First-principles data

the gas-phase protolysis ZrF3I + HI → ZrF2I2 + HF was studied in PW6B95-D3(BJ)//ωB97X-D3(BJ) (remark: the same calculation in ωB97M-V missed its lab check on activation energies; the saddle lies below the separated products), where its ΔH‡ (298 K, singlet path, vs. separated reactants) equals 32.9 kJ mol⁻¹.